Simulation summary

Formula; Symmetry; System; Method; Remark; Result; experiment
Hf2TaNbC4; R-3m, #166; dilute Cu impurity; GGA-PBEsol; -; "heat of solution of Cu 2.83 eV; heat of solution of Cu at saturation 2.83 eV; change of volume by one atom of Cu 8.6 Å³; excess of the heat at saturation over that from the element 0.00 eV"; -
NbV3Re4(114) surface; I4/mmm, #139; -; r²SCAN; -; work function 4.78 eV; -
perovskite YTiO3(112) surface; Pnma, #62; -; r²SCAN; -; surface energy 1.36 J/m²; -
W2Ni7Pd; C2/m, #12; -; r²SCAN; -; bulk modulus 255 GPa; -
Fe2AlN3; P3m1, #156; -; r2SCAN+rVV10; -; bulk modulus 186 GPa; -
La3Ga5NbO14; C2; -; HSE06; -; calculated band gap 1.76 eV; -
Sc3O4F; Cmc21, #36; -; HSE06; -; calculated least direct gap 6.56 eV; -
InGaS2; Pmn21; -; r2SCAN+rVV10; -; "density 4.69 g/cm³; energy above competing phases 47 meV/atom; cohesive energy 3.64 eV/atom"; -
Na3Pd12Ag; Im-3m, #229; -; r²SCAN; -; energy of formation -0.01 eV per atom; -
Nd6CO7; P312, #149; -; r²SCAN; -; "density 6.69 g/cm³; energy above competing phases 180 meV/atom"; -
LiPt2Al(110) surface; Fm-3m, #225; -; r²SCAN; on (110), with the saddle 0.11 eV below the gas; barrier to splitting gaseous CO2 in r2SCAN 0.00 eV; -
KBa3SiS3; I-43m, #217; -; r²SCAN; -; net moment 0.00 μB per atom; -
TiWN2; R3m, #160; -; r²SCAN; -; bulk modulus 334 GPa; -
LiNbO2 (lithium niobite); P-6m2, #187; -; r²SCAN; -; bulk modulus 163 GPa; -
PbCu15ZnGa8Al7Te32; P-4; (101) surface; r²SCAN; -; surface energy 0.34 J/m²; -
Ba24BeHf5O36; P-1, #2; -; r2SCAN0; -; volume 18.1 Å³ per atom; -
Mo2NiRu; I4/mmm, #139; -; r²SCAN; -; volume 13.7 Å³ per atom; -
Al2TiO5; C2/m; -; HSE06; -; calculated band gap 4.75 eV; -
SbO2F; P21/c, #14; -; HSE06; -; volume 13.4 Å³ per atom; -
Ag3GeO4(210) surface; P-43n, #218; -; r²SCAN; -; surface energy 0.65 J/m²; -
CsCo43Ni2; P-31m, #162; -; r²SCAN; the magnetic order is undecided; net moment 1.74 μB per atom; -
hcp elemental iron(10-10) surface; P63/mmc, #194; -; r²SCAN; -; surface energy 1.52 J/m²; Fe (δ, Im-3m): mean surface energy 2.22 J/m² (high temperature, printed temperature unit doubtful)
NaW2N3; P63/mmc, #194; -; r²SCAN; -; "density 11.36 g/cm³; cohesive energy 5.89 eV/atom; states at Fermi level 0.138 per eV per atom"; -
BaPtO3 (barium platinate); Pm-3m, #221; -; HSE06; -; calculated band gap 0.00 eV; -